{"compound": "Cu2RhAu", "space_group": "P4/mmm, no. 123", "method": "HSE06", "remark": "doubtful: it relaxed to a cell whose proportions differ from the given one's by over 8%", "volume [Å³/atom]": 14}
{"compound": "Sr4P2BrI", "space_group": "R-3m, no. 166", "method": "r²SCAN", "formation energy [eV/atom]": -1.8}
{"compound": "Ta3Te4", "space_group": "P6_3/m, no. 176", "method": "HSE06", "formation energy [eV/atom]": -0.4}
{"compound": "HgCd4S3Te2", "space_group": "R3m, no. 160", "system": "+6.75% shear, axes [11-20] and [1-100]", "method": "PBEsol+D3(BJ)", "energy relative to the unstrained cell [meV/atom]": 6.106, "shear stress [GPa]": 1.077}
{"compound": "Al2GaLuO6", "space_group": "R3m, no. 160", "method": "r²SCAN+D3(BJ)", "static dielectric constant": 15}
{"compound": "Pb3Sn3Si2", "space_group": "P3m1, no. 156", "method": "HSE06", "remark": "without LO-TO splitting", "highest zone-center phonon [cm-1]": 409}
{"compound": "ordered Cd0.25Hg0.75Te", "space_group": "P-4m2, no. 115", "method": "HSE06", "computed smallest direct gap [eV]": 0.274}
{"compound": "InAg2PdCo", "space_group": "P3m1, no. 156", "method": "mBEEF", "magnetic moment [μB/atom]": 0.4}